Calculated properties

TaNbB2 (space group Amm2), +2% uniaxial strain along [100]; DFT-PBEsol; V/N 11.3 A^3/atom